Simulation summary

hcp indium was studied in BEEF-vdW (remark: doubtful: it includes the strain energy of another functional's geometry), where its energy relative to the I4/mmm phase equals 4.58 meV atom⁻¹.